Calculated properties

GGA-PBEsol predicts that Ti7CrFe8 in Pm-3m has a maximum local moment m_max of 1.40 Bohr magnetons, a net magnetization of 0.00 T, a magnitude of the spin polarization at the Fermi level of 0.0 % and an energy of the lowest non-ferromagnetic order relative to the ferromagnetic state of -60 meV per magnetic atom.
r²SCAN predicts that Co2MnIn in Fm-3m (remark: the magnetic order is undecided) has a maximum local moment m_max of 3.64 Bohr magnetons, a net magnetization of 0.00 T, a magnitude of the spin polarization at the Fermi level of 0.0 % and an energy of the lowest non-ferromagnetic order relative to the ferromagnetic state of -2 meV per magnetic atom.
r²SCAN predicts that LaBiIrO6 in P3 has a maximum local moment m_max of 0.97 Bohr magnetons and a net magnetization of 0.00 T.
r2SCAN+rVV10 gives Rb5Pb2Cr4O8 in Cm (remark: the magnetic order is undecided) a maximum local moment m_max of 2.33 Bohr magnetons, a net magnetization of 0.21 T, a magnitude of the spin polarization at the Fermi level of 99 % and an energy of the lowest non-ferromagnetic order relative to the ferromagnetic state of -3 meV per magnetic atom.